r²SCAN ΔSCF on r²SCAN+rVV10 geometries predicts that a surface Al atom (bonded to 3 N, and to F of the adsorbate; 4.4 Å below the adsorbate-free surface's top heavy atom) beside reacted CF2 (split into C (on Al and N) and 2 × F (on Al)) on AlN(0001) surface with three F atoms per four surface Al atoms (coverage = 1.00/nm2) (remark: its lab check passed, but had no case like this; the slab has an unscreened polarization field; the slab's own field lowers the top's lines by roughly 0.55 eV against the substrate's; its calibration, in a metal, may not carry over; other products may be lower) has a core-level Al 2p3/2 binding energy (from the vacuum level of the adsorbate-free surface, calibrated to one measured line) of 80.76 eV.
HSE06 ΔSCF on r²SCAN+rVV10 geometries predicts that an Al atom (in C4H10AlO4; bonded to O and C, and to 3 O of the surface) of the adsorbed product of the step O-AlMe(OiPr)* + O3 → O-AlMe(OCMe2-OOOH)* (earlier: AlMe2(OiPr) monomer binds at O-H and loses Me as CH4) on hydroxylated (0001) surface of α-Al2O3 with a bridging OH density of 15.3 nm⁻² (coverage = 0.73/nm2) (remark: its lab check passed, but had no case like this; its calibration, in a metal, may not carry over; the product may have lower forms) has a core-level Al 2p3/2 binding energy (from the vacuum level of the adsorbate-free surface, calibrated to one measured line) of 77.57 eV.